Computed values

Q: What does DFT-r2SCAN give for Ga4KPt4 (I422)?
A: The calculated band-gap energy is 0.00 eV.

Task: estimate the DFT-HSE06 result for Ca2CeO2F4 (P-3m1).
Answer: calculated band-gap energy 3.97 eV